First-principles data

Ru-substituting Cl at the [001] symmetric tilt Σ5 (310) grain boundary in CsCl-type RuAl, substituting on the most compressed Ru site, one solute atom per 0.84 nm²; r2SCAN meta-GGA (remark: not checked against measurements; the solute relaxes over 1 Å off that site); segregation energy from a substitutional site in bulk RuAl (negative if bound): 0.41 eV